freestanding (111)-oriented nonpolar Pbcn ZrO2 thin film with a thickness of 5 cation layers, indexing cell: 5.0 × 5.6 × 5.2 Å, adsorbates: none | PBEsol on r2SCAN+rVV10 geometries (remark: not checked against measurements; the Pbcn crystal isn't quite a minimum; it may have no barrier to the lower form; only metastable) | specific surface energy (mean of both faces) 1.2 J/m² | relative energy with the bulk monoclinic (P21/c) phase set to zero 532.8 meV per cation | magnitude of the vacuum-level step across the film 0.00 eV
freestanding (110)-oriented HfO2 thin film 16 cation layers thick, cut from the ferroelectric orthorhombic Pca2_1 phase, without surface passivation, polar axis along [001] | r2SCAN on r2SCAN+rVV10 geometries (remark: not checked against measurements) | specific surface energy (mean of both faces) 1.8 J/m² | relative energy with the bulk monoclinic (P21/c) phase set to zero 321.5 meV per cation | energy of the uncleaved crystal above the bulk monoclinic phase (space group P21/c) 61.7 meV per cation | magnitude of the vacuum-level step across the film 0.01 eV
freestanding Hf0.5Zr0.5O2 membrane with (100) faces and 6 cation layers, derived from the monoclinic P21/c polymorph, Hf/Zr alternating plane by plane, ε_xx = ε_yy = -3%, unpassivated | one-shot HSE06 on r2SCAN+rVV10 orbitals and geometries (remark: not checked against measurements) | specific surface energy (mean of both faces, relative to the equally strained crystal) 1.8 J/m² | energy relative to the unstrained bulk monoclinic (P21/c) phase 565.4 meV per cation | parent-crystal energy at the film's strain, referenced to the bulk monoclinic P21/c phase at zero strain 80.2 meV per cation